Simulation summary

formula & space group & case & theory & WF [eV] \\
\hline
Sc6Pt5Ag & Immm & (001) surface & r2SCAN & 3.57 \\
Ca₂Pd₂Pt₂P₃ & I4̄m2 & (110)-oriented surface & r2SCAN & 4.06 \\
CaPd₂P₂ & I4/mmm & (114)-oriented surface & r2SCAN+rVV10 & 3.80 \\
Ta₃Cu₂ & I4/mmm & (105)-oriented surface & r2SCAN+rVV10 & 4.63 \\
YFe2SiC & Cmcm & (112) surface & r2SCAN+rVV10 & 4.03 \\
RuIr2 & P-3m1 & (0001) surface & r2SCAN & 5.28 \\
K₂Si & R3̄m & (101̄1)-oriented surface & r2SCAN+rVV10 & 1.85 \\
Y₂AgGa & Fm3̄m & (110)-oriented surface & r2SCAN & 3.58 \\
Fe₃Pb₂ & R3̄m & (101̄1)-oriented surface & r2SCAN & 4.17 \\
HfZn₂Al & P4/mmm & (110)-oriented surface & PBEsol & 4.20 \\
MgNiSi2 & P21/m & (10-1) surface, no spin & r2SCAN & 3.90 \\
CuAu₆Al₂ & Fmmm & (001)-oriented surface & r2SCAN+rVV10 & 4.85 \\
Zr₅SnSb₃ & P6₃/mcm & (112̄0)-oriented surface & r2SCAN & 3.74 \\
CoSi₄ & I4/mmm & (314)-oriented surface, NSP calculation & PBEsol & 4.73 \\
TaNiB₂ & Pnma & (201)-oriented surface, NSP calculation & r2SCAN+rVV10 & 4.85 \\
Hg₄In₅Se & R3̄m & (113)-oriented surface & r2SCAN+rVV10 & 4.07 \\